Ta/N co-substituted tetragonal HfO$_{2}$ of space group P42/nmc, with Ta on 3.12% of cation sites and N on 1.56% of anion sites, zero stress, one Hf$_{31}$TaO$_{63}$N special quasirandom structure (SQS)
functional: r2SCAN+rVV10
remark: the tetragonal cell is distorted, and is tetragonal only on average; the atoms moved further after the cell was relaxed, which leaves some stress
density: 10.526 g/cm³

Ti-doped monoclinic Hf$_{0.5}$Zr$_{0.5}$O$_{2}$ (P21/c) with 6.25% of cation sites substituted, in-plane lattice fixed to the polar phase's (111) plane at 0% biaxial strain, most stable orientation of this phase, one Hf$_{15}$Zr$_{15}$Ti$_{2}$O$_{64}$ special quasirandom structure
functional: r2SCAN+rVV10
remark: the monoclinic phase is strongly distorted
density: 7.663 g/cm³
effective polar phonon frequency: 286 cm-1

Hf$_{0.5}$Zr$_{0.5}$O$_{2}$:(Lu,Ta) in the polar Pca2₁ phase, on 3.12% and 3.12% of cation sites respectively, zero stress, one Hf$_{15}$Zr$_{15}$LuTaO$_{64}$ special quasirandom structure (SQS)
functional: r2SCAN+rVV10
density: 8.400 g/cm³
effective polar phonon frequency: 308 cm-1

solid Zn4(C5H9O)4(Et)4 (C5H9O has SMILES [O-]C1CCCC1), molecular crystal, P21, Z = 2 (primitive cell)
functional: rev-vdW-DF2
density: 1.521 g/cm³
lattice constant along the unique axis: 19.103 Å

Li-In co-doped wurtzite ZnO with 4.17% Li and 4.17% In on the cation sites, zero stress, one Zn$_{44}$Li$_{2}$In$_{2}$O$_{48}$ special quasirandom structure (SQS)
functional: r2SCAN+rVV10
density: 5.707 g/cm³
effective polar phonon frequency (perpendicular to c): 399 cm-1
effective polar phonon frequency (along c): 373 cm-1

Al$_{3}$Ru$_{2}$ in I4/mmm, O atoms randomly occupying interstitial sites, defect-to-lattice-site ratio 12.0:100
functional: GGA-PBEsol
remark: a cell changed shape, which a film might not allow
density: 6.63 g/cm³
volume change from the perfect crystal with as many sites (uncertain by 0.5 points or more): 8.8 %

Hf$_{0.5}$Zr$_{0.5}$O$_{2}$:(Ca,W) in the polar Pca2₁ phase, on 6.25% and 6.25% of cation sites respectively, zero stress, one Hf$_{14}$Zr$_{14}$Ca$_{2}$W$_{2}$O$_{64}$ special quasirandom structure (SQS)
functional: r2SCAN+rVV10
density: 8.098 g/cm³
effective polar phonon frequency: 298 cm-1

Hf$_{0.5}$Zr$_{0.5}$O$_{2}$ (polar orthorhombic Pca2₁) doped with Be on 3.12% of the cation sublattice and charge-balanced by vacancies on 1.56% of O sites, (001) growth plane, +2% biaxial strain, disorder represented by a single quasi-random Zr$_{16}$Hf$_{15}$BeO$_{63}$ supercell
functional: r2SCAN+rVV10
density: 7.747 g/cm³
effective polar phonon frequency: 287 cm-1

Hf$_{0.5}$Zr$_{0.5}$O$_{2}$ (polar orthorhombic Pca2₁) doped with Ba on 3.12% of the cation sublattice and charge-balanced by vacancies on 1.56% of O sites, (001) growth plane, +2% biaxial strain, disorder represented by a single quasi-random Zr$_{16}$Hf$_{15}$BaO$_{63}$ supercell
functional: r2SCAN+rVV10
density: 7.875 g/cm³
effective polar phonon frequency: 278 cm-1

solid C9H27Ge3P (SMILES [CH3][Ge]([CH3])([CH3])[P]([Ge]([CH3])([CH3])[CH3])[Ge]([CH3])([CH3])[CH3]), hypothetical molecular crystal, P21/c, primitive cell containing 4 f.u., structure prototype: the Si analog
functional: rev-vdW-DF2
density: 1.548 g/cm³
lattice constant along the unique axis: 14.991 Å

TaC in Fm-3m, randomly located tantalum vacancy defects (V_Ta), Ta-site fraction 24%, overall site fraction 12.0/100
functional: GGA-PBEsol
remark: some light atoms bonded to each other
density: 11.5 g/cm³
volume change from the perfect crystal with as many sites (uncertain by 0.5 points or more): -1.9 %

solid Nb(acac)(OEt)4, hypothetical molecular crystal, P21/c, primitive cell containing 4 f.u., structure prototype: the Ta analog
functional: rev-vdW-DF2
density: 1.424 g/cm³
lattice constant along the unique axis: 14.825 Å

TiSi in Pnma, randomly located titanium vacancy defects (V_Ti), Ti-site fraction 12%, overall site fraction 6.2/100
functional: GGA-PBEsol
density: 4.05 g/cm³
volume change from the perfect crystal with as many sites (uncertain by 0.5 points or more): -1.3 %

TiSi$_{2}$ in Fddd, Ge randomly substituted for Si, Si-site fraction 9%, overall site fraction 6.2/100
functional: GGA-PBEsol
density: 4.45 g/cm³
volume change from the perfect crystal with as many sites (uncertain by 0.5 points or more): 1.4 %

RuSi in Pm-3m, randomly placed interstitial O atoms, 6.1 per 100 lattice sites
functional: GGA-PBEsol
density: 8.34 g/cm³
volume change from the perfect crystal with as many sites (uncertain by 0.5 points or more): 5.5 %

AlTi in P4/mmm, anti-site disordering, long-range order parameter S = 0.75, with 1 fully ordered and 0 fully disordered
functional: GGA-PBEsol
density: 3.91 g/cm³
volume change from the perfect crystal with as many sites (uncertain by 0.5 points or more): 0.7 %

Ni$_{2}$Si in Pnma, Si randomly substituted for Ni, Ni-site fraction 9%, overall site fraction 6.2/100
functional: GGA-PBEsol
density: 7.14 g/cm³
volume change from the perfect crystal with as many sites (uncertain by 0.5 points or more): 2.4 %

P21/c HfO$_{2}$ with 6.25% of the cations replaced by Sc, charge-balanced by O vacancies at 1.56% site concentration, in-plane lattice fixed to the polar phase's (001) plane at -2% biaxial strain, most stable orientation of this phase, one Hf$_{30}$Sc$_{2}$O$_{63}$ special quasirandom structure
functional: r2SCAN+rVV10
density: 10.072 g/cm³
effective polar phonon frequency: 365 cm-1

solid Zr2(dmap)2(OiPr)6, type: molecular crystal, space group: P-1, Z (primitive): 2, model: ordered (actual crystal disordered)
functional: rev-vdW-DF2
density: 1.338 g/cm³

Ga$_{0.75}$Sc$_{0.25}$N (wurtzite), Gd content 2.08% of cation sites, zero stress, one Ga$_{35}$Sc$_{12}$GdN$_{48}$ special quasirandom structure (SQS)
functional: r2SCAN+rVV10
density: 5.434 g/cm³
effective polar phonon frequency (perpendicular to c): 538 cm-1
effective polar phonon frequency (along c): 472 cm-1

solid Rh(acac)(C2H4)2, molecular solid crystallizing in Pnma with 4 formula units in the primitive cell
functional: rev-vdW-DF2
density: 1.789 g/cm³
shortest lattice constant: 7.589 Å
middle lattice constant: 8.920 Å
longest lattice constant: 14.158 Å
lowest optical phonon wavenumber at Γ: 27 cm-1

wurtzite ZnS, stress-free
functional: r2SCAN+rVV10
density: 4.177 g/cm³
effective polar phonon frequency (perpendicular to c): 281 cm-1
effective polar phonon frequency (along c): 277 cm-1

wurtzite ZnO with Ca on 8.33% of the cation sites, (0001) film at 0% biaxial strain, one quasi-random Zn44Ca4O48 cell
functional: r2SCAN+rVV10
density: 5.455 g/cm³
effective polar phonon frequency (perpendicular to c): 402 cm-1
effective polar phonon frequency (along c): 368 cm-1

TiC in Fm-3m, Si randomly substituted for Ti, Ti-site fraction 24%, overall site fraction 12.0/100
functional: GGA-PBEsol
density: 4.78 g/cm³
volume change from the perfect crystal with as many sites (uncertain by 0.5 points or more): -3.5 %

monoclinic (P21/c) Hf0.5Zr0.5O2 with Al on 6.25% of the cation sites, Ce on 3.12% of the cation sites and compensating vacancies on 1.56% of the O sites, stress-free, one quasi-random Zr15Hf14Al2CeO63 cell
functional: r2SCAN+rVV10
density: 7.635 g/cm³
effective polar phonon frequency: 339 cm-1

m-phase HfO$_{2}$ (P21/c) containing yttrium at 6.25% and tantalum at 6.25% of all cations, in-plane lattice fixed to the polar phase's (001) plane at 0% biaxial strain, most stable orientation of this phase, one Hf$_{28}$Y$_{2}$Ta$_{2}$O$_{64}$ special quasirandom structure
functional: r2SCAN+rVV10
density: 9.959 g/cm³
effective polar phonon frequency: 342 cm-1

tetragonal P42/nmc Hf$_{0.5}$Zr$_{0.5}$O$_{2}$ with Er substituting 6.25% of the cation sites and charge-compensating vacancies on 1.56% of the O sites, in-plane lattice fixed to the polar phase's (001) plane at 0% biaxial strain, most stable orientation of this phase, one Hf$_{15}$Zr$_{15}$Er$_{2}$O$_{63}$ special quasirandom structure
functional: r2SCAN+rVV10
remark: the tetragonal cell is distorted, and is tetragonal only on average
density: 8.262 g/cm³
effective polar phonon frequency: 216 cm-1

solid Ga(C9H15N2)(Me)2 (C9H15N2 has SMILES CC(C)(C)NCc1ccc[n-]1), hypothetical molecular crystal, P21/c, primitive cell containing 4 f.u., structure prototype: the Al analog
functional: rev-vdW-DF2
density: 1.315 g/cm³
lattice constant along the unique axis: 12.716 Å

Ga(CH$_{5}$N)H$_{3}$ crystal (CH$_{5}$N: SMILES CN), molecular crystal in the C2/c structure, primitive cell of 4 formula units
functional: rev-vdW-DF2
density: 1.598 g/cm³
lattice constant along the unique axis: 4.926 Å
lowest optical phonon wavenumber at Γ: 50 cm-1

tetragonal P42/nmc HfO$_{2}$ with Be substituting 3.12% of the cation sites and charge-compensating vacancies on 1.56% of the O sites, in-plane lattice fixed to the polar phase's (001) plane at 0% biaxial strain, most stable orientation of this phase, one Hf$_{31}$BeO$_{63}$ special quasirandom structure
functional: r2SCAN+rVV10
remark: the tetragonal cell is distorted, and is tetragonal only on average
density: 10.239 g/cm³
effective polar phonon frequency: 236 cm-1

solid Zr(C16H20)(BH4)2 (C16H20 has SMILES CC(C)(c1ccc[cH-]1)C(C)(C)c1ccc[cH-]1), molecular crystal in the P-1 structure, primitive cell of 2 formula units
functional: rev-vdW-DF2
density: 1.350 g/cm³

WSi$_{2}$ in I4/mmm, anti-site disordering, long-range order parameter S = 0.76, with 1 fully ordered and 0 fully disordered
functional: GGA-PBEsol
density: 9.63 g/cm³
volume change from the perfect crystal with as many sites (uncertain by 0.5 points or more): 3.3 %